With r²SCAN+rVV10, we obtain for the reaction O-InEt2* + O3 → O-InEt(OOOEt)* (oxidant's insertion; following O-H* + InEt3 → O-InEt2* + C2H6; the grafted In is bonded to one O and one OH of the surface) on α-cristobalite SiO2(101) with 4.9 single silanols per nm² (1.63 nm² cell) (remark: its electronic state is in doubt) a Bader charge of the reacting In atom at the transition state of 1.66 e and a Bader charge of the reacting C atom at the transition state of -0.07 e.

Calculations on the reaction AsH3(g) → AsH2* + H* (dissociative adsorption; AsH2 goes to the In atom and H to the As atom) at two bonded surface atoms (bare In and bare As) on clean GaAs (110) facet (surface cell area 1.35 nm²) with r²SCAN+rVV10 yield a Bader charge of the reacting In atom at the transition state of 0.80 e and a Bader charge of the reacting H atom at the transition state of 0.00 e.